DFT results

At the r2SCAN+rVV10 level, the reaction SiH2Br2(g) → SiH2Br* + Br* (dissociative adsorption; the two halves go to the two atoms of one dimer) at whichever two nearby dimer atoms give the lowest path (bare Si and bare Si) on clean Si(001)-2×1 (2.36 nm² cell) shows a d(Si–Si) at the TS (bond formed) of 2.99 Å, a d(Br–Si) at the TS (bond formed) of 2.51 Å, a d(Si–Br) at the TS (bond cleaved) of 2.33 Å and a lower bound on the magnitude of the imaginary frequency at the transition state of 48 1/cm.